DFT results

Within r²SCAN+rVV10, GeOSe (space group P21/c) is found to have a mean Bader basin volume V_Bader of Ge of 11.7 Å³, a mean Bader basin volume V_Bader of O of 17.3 Å³ and a mean Bader basin volume V_Bader of Se of 36.2 Å³. Ti4ZnSiN2 (space group P-6m2) was studied in r2SCAN, where its mean Bader basin volume V_Bader of Ti equals 9.6 Å³, its mean Bader basin volume V_Bader of Zn equals 20.4 Å³, its mean Bader basin volume V_Bader of Si equals 19.9 Å³ and its mean Bader basin volume V_Bader of N equals 11.2 Å³. Ti6MnSe2 (space group P-62m) was studied in r2SCAN, where its mean Bader basin volume V_Bader of Ti equals 12.4 Å³, its mean Bader basin volume V_Bader of Mn equals 21.3 Å³ and its mean Bader basin volume V_Bader of Se equals 22.8 Å³. Within r²SCAN+rVV10, K2TiI2Cl4 (space group I4/mmm) is found to have a mean Bader basin volume V_Bader of K of 23.0 Å³, a mean Bader basin volume V_Bader of Ti of 8.8 Å³, a mean Bader basin volume V_Bader of I of 45.4 Å³ and a mean Bader basin volume V_Bader of Cl of 32.0 Å³. Y2Ir5InGa2 (space group P4/mbm) was studied in r2SCAN, where its mean Bader basin volume V_Bader of Y equals 13.6 Å³, its mean Bader basin volume V_Bader of Ir equals 21.4 Å³, its mean Bader basin volume V_Bader of In equals 15.6 Å³ and its mean Bader basin volume V_Bader of Ga equals 11.0 Å³. Within r²SCAN+rVV10, Ba3GaSb3 (space group Pnma) is found to have a mean Bader basin volume V_Bader of Ba of 30.4 Å³, a mean Bader basin volume V_Bader of Ga of 22.1 Å³ and a mean Bader basin volume V_Bader of Sb of 49.9 Å³. Within r²SCAN+U, Ra2Cu3O4Cl2 (space group I4/mmm) is found to have a mean Bader basin volume V_Bader of Ra of 28.9 Å³, a mean Bader basin volume V_Bader of Cu of 13.0 Å³, a mean Bader basin volume V_Bader of O of 14.3 Å³ and a mean Bader basin volume V_Bader of Cl of 35.6 Å³. MgCuAg14 (space group Amm2) was studied in r2SCAN, where its mean Bader basin volume V_Bader of Mg equals 6.1 Å³, its mean Bader basin volume V_Bader of Cu equals 15.5 Å³ and its mean Bader basin volume V_Bader of Ag equals 17.9 Å³. Within r2SCAN, Y2Ni2Sn (space group P4/mbm) is found to have a mean Bader basin volume V_Bader of Y of 15.4 Å³, a mean Bader basin volume V_Bader of Ni of 19.6 Å³ and a mean Bader basin volume V_Bader of Sn of 29.0 Å³. WMo2Br12 (space group P-31m) was studied in r²SCAN+U+rVV10, where its mean Bader basin volume V_Bader of W equals 12.5 Å³, its mean Bader basin volume V_Bader of Mo equals 15.1 Å³ and its mean Bader basin volume V_Bader of Br equals 33.1 Å³. Within r2SCAN, Ta4AlC2 (space group Cmcm) is found to have a mean Bader basin volume V_Bader of Ta of 14.9 Å³, a mean Bader basin volume V_Bader of Al of 13.6 Å³ and a mean Bader basin volume V_Bader of C of 11.6 Å³. Nb6MoCr (space group I4/mmm) was studied in r2SCAN, where its mean Bader basin volume V_Bader of Nb equals 17.1 Å³, its mean Bader basin volume V_Bader of Mo equals 19.1 Å³ and its mean Bader basin volume V_Bader of Cr equals 14.6 Å³. Within r2SCAN, RuSbAs (space group P2_1/c) is found to have a mean Bader basin volume V_Bader of Ru of 17.0 Å³, a mean Bader basin volume V_Bader of Sb of 21.3 Å³ and a mean Bader basin volume V_Bader of As of 19.0 Å³. Within r²SCAN+rVV10, Sn3Se2Cl2 (space group C2/m) is found to have a mean Bader basin volume V_Bader of Sn of 23.5 Å³, a mean Bader basin volume V_Bader of Se of 33.2 Å³ and a mean Bader basin volume V_Bader of Cl of 30.8 Å³. La2Pd4Sn3 (space group Cmce) was studied in r2SCAN, where its mean Bader basin volume V_Bader of La equals 22.3 Å³, its mean Bader basin volume V_Bader of Pd equals 21.4 Å³ and its mean Bader basin volume V_Bader of Sn equals 21.9 Å³. Within r2SCAN, MnNiAs (space group P-62m) is found to have a mean Bader basin volume V_Bader of Mn of 11.2 Å³, a mean Bader basin volume V_Bader of Ni of 11.9 Å³ and a mean Bader basin volume V_Bader of As of 17.9 Å³.